compound	symmetry	functional	shear modulus G [GPa]	elastic modulus [GPa]	ν	mass density [g/cm^3]	bulk modulus [GPa]	A^U
orthorhombic Ga₂PtZr	Cmcm, no. 63	r2SCAN	66.8	175	0.31	10.5	154	0.45
ZrCu3Si2	C2/m	r2SCAN	66.7	174	0.31	6.69	151	0.76